Ag dopant in an asymmetrical Σ9 [1-10] (111)/(-1-15) tilt grain boundary of FCC Cu, most open Cu substitutional site, solute coverage 1/1.00 nm⁻²
functional: DFT-r2SCAN
remark: this method missed its lab check
impurity segregation energy with respect to the substitutional position in bulk Cu (negative = attractive): -0.44 eV